HSE predicts that the magnesium-titanium pair (Mg<sub>Hf</sub>–Ti<sub>Hf</sub>) in ordered Hf<sub>0.5</sub>Zr<sub>0.5</sub>O<sub>2</sub> (space group Pc, monoclinic) (polar orthorhombic phase, Hf and Zr in alternate (001) planes, charge -1, spin 1/2, about C1 symmetry, nucleus: O with 2 Hf at 2.02 to 2.21 Å and 1 Zr at 2.16 Å, 2.64 Å from the atom with the most spin) (remark: this charge is never the stable one) has a ¹⁷O isotropic hyperfine coupling constant of -11.2 MHz, an anisotropic part b of the ¹⁷O hyperfine interaction (A∥ = a<sub>iso</sub> + 2b) of -10.2 MHz, a C<sub>Q</sub>(¹⁷O) of 1.79 MHz, an EFG asymmetry parameter η of 0.64, a Voronoi spin population of the atom of 0.057 electrons and a N<sub>s</sub>↑ − N<sub>s</sub>↓ in the atom's PAW sphere of 0.002 electrons.